Simulation summary

When the band of the antisymmetric C-H stretch of CH3 bonded to N (the higher in wavenumber of 2 such; one mode per cell) at the reacting site after the step O-H* + (O)2Hf(NEtMe)2* → (O)3Hf(NEtMe)* + HNEtMe (earlier: Hf(NEtMe)4 binds at O-H and loses NEtMe as HNEtMe, then the grafted group loses NEtMe as HNEtMe to another O-H) on a-SiO2 surface at a coverage of 4.1 OH/nm² (1.5 nm² supercell) is calculated with PBEsol (remark: not checked against measurements; one small patch, and a learned potential made the glass; the product may have lower forms), the per-cell infrared absorption intensity for light polarized normal to the surface is 3.3 km/mol.